Calculated properties

crystal; symmetry; functional; permittivity at 633 nm (ε1); permittivity at 633 nm (ε2)
tetragonal Ti2TaRu; P4/mmm; r2SCAN; 6.0; 24
cubic SrTl3; Pm-3m; r2SCAN; -20; 6.7
tetragonal Y2PdIn; P4/mmm; r2SCAN; 0.43; 16
orthorhombic Pd8Bi2Sb; Immm; r2SCAN; -6.5; 18
Ba2AgGe3; Fmmm; r2SCAN; 6.8; 15
monoclinic Nb2PtS6; C2/m; r²SCAN+rVV10; 12; 5.3
monoclinic La8AuSn2; C2/m; r2SCAN; -5.3; 19
monoclinic CuAu3GaAl; P21/m; r2SCAN; -19; 21